Simulation summary

SrPdPtGe$_{2}$ (P4/nmm) by r²SCAN → G-modulus 35.6 GPa, E 96.0 GPa, Poisson's ratio 0.35, calculated density 9.01 g/cm^3, hydrostatic bulk modulus 105 GPa, universal anisotropy index A^U 0.67
Fe2Ge3 (Pcca) by r²SCAN → largest local spin moment inside an integration sphere 1.82 Bohr magnetons, stabilization energy of the best altermagnetic state over the best competing magnetic state -132 meV per magnetic atom
Ho$_{3}$SbO$_{3}$ (C2/m) by r²SCAN → conduction-band effective mass 2.90 m_0
Hg$_{3}$Se$_{2}$S (Cmc2$_{1}$) by r2SCAN+rVV10 → Pugh's ratio B/G 4.45, longitudinal elastic wave velocity (v$_{l}$) 3.02 km/s, transverse speed of sound 1.26 km/s, average sound velocity 1.42 km/s, Debye temperature 140 K, minimum lattice thermal conductivity 0.34 W m-1 K-1
La4Ni4Bi3Sb5 (P-4m2), 121Sb Mössbauer spectrum by r2SCAN+rVV10 → ⟨δ⟩ relative to InSb 1.09 mm/s
ordered W$_{0.75}$Mo$_{0.25}$ (Immm) by r²SCAN → W 5d orbital occupancy per atom 4.9, tungsten 5d band centre (filled states only, Fermi level at zero) -3.20 eV, Mo 4d orbital occupancy per atom 5.2, molybdenum 4d band centre (filled states only, Fermi level at zero) -3.15 eV
Li4ThSe4 (C2/m) by r²SCAN → Th 6d orbital occupancy per atom 2.4, Th 5f orbital occupancy per atom 0.7, occupied Th 5f band center relative to the valence band maximum -0.89 eV, Se 4p orbital occupancy per atom 4.9, occupied Se 4p band center relative to the valence band maximum -1.38 eV
LaNi3Rh2 (Cmmm) by r²SCAN → La 5d PDOS at E$_{F}$ (states/eV/La atom) 0.21, La 4f PDOS at E$_{F}$ (states/eV/La atom) 0.063, Ni 3d PDOS at E$_{F}$ (states/eV/Ni atom) 1.03, Rh 4d PDOS at E$_{F}$ (states/eV/Rh atom) 1.07
InSiTe$_{3}$ (C2/m) by r2SCAN+rVV10 → In 5s orbital occupancy per atom 1.1, occupied In 5s band center relative to the valence band maximum -5.54 eV, In 5p orbital occupancy per atom 1.8, Si 3p orbital occupancy per atom 2.6, Te 5s orbital occupancy per atom 1.8, occupied Te 5s band center relative to the valence band maximum -10.63 eV
Zr$_{3}$GeN (Cmcm) by r²SCAN → resistivity × MFP, worst axis 37.6 ×10⁻¹⁶ Ω m²
La$_{2}$Ga$_{2}$Sn (Cmcm) by r²SCAN → Drude plasma energy ħΩ_p 2.45 eV, Fermi velocity v$_{F}$ (rms) 4.28 ×10⁵ m/s, interconnect figure of merit ρλ 36.0 ×10⁻¹⁶ Ω m², lowest free-carrier plasma energy 0.88 eV, largest principal value of ω$_{p}$ 3.15 eV, electrical resistivity times electron mean free path (ρ·λ) for transport along the best axis 21.8 ×10⁻¹⁶ Ω m²
Rb2Y2Se3S (P3m1) by r2SCAN+rVV10 → m$_{h}$* (ab plane) 0.58 m_0